First-principles data

## Ba2GeO4 [I4/mmm]
sX-LDA results
computed band gap: 3.96 eV

## In2Al2N3As [Pmm2]
LDA results
computed band gap: 0.00 eV